BaCu(SeO3)2 (space group No. 15) / DFT (r2SCAN) / ΔE_hull: 0.0 meV per atom / energy of cohesion: 4.25 eV/atom / calculated density: 4.54 g/cm³
BaBiVO5 (space group P-1) / DFT (r2SCAN) / highest longitudinal-optic (LO) polar mode frequency: 912 cm-1